Computed values

When Al₅Ca₃Sr₄ (P6₃/mmc) is calculated with r²SCAN+rVV10, the ρ_calc is 2.68 g/cm³, the formation energy ΔEcp relative to the most competing phases is 166 meV atom⁻¹, the cohesive energy is 2.83 eV/atom and the electronic density of states at the Fermi level N(EF) is 0.58 per eV per atom.
In experiments on Y6Si2.5S14 (alloy, hexagonal, P63), the density is 3.73 g/cm³ (X-ray density). We ran DFT-r2SCAN on Y₁₂Si₅S₂₈ (P1) and found that its ρ_calc is 3.67 g/cm³, its formation energy ΔEcp relative to the most competing phases is 14 meV atom⁻¹ and its cohesive energy is 5.30 eV/atom.
We ran DFT-r2SCAN on InHfIr₂ (I4/mmm) and found that its ρ_calc is 16.70 g/cm³, its formation energy ΔEcp relative to the most competing phases is -12 meV atom⁻¹, its cohesive energy is 6.51 eV/atom and its electronic density of states at the Fermi level N(EF) is 0.21 per eV per atom.
When IrTiZr (I4mm) is calculated with DFT-r2SCAN, the ρ_calc is 10.60 g/cm³, the formation energy ΔEcp relative to the most competing phases is 167 meV atom⁻¹, the cohesive energy is 6.50 eV/atom and the electronic density of states at the Fermi level N(EF) is 0.46 per eV per atom.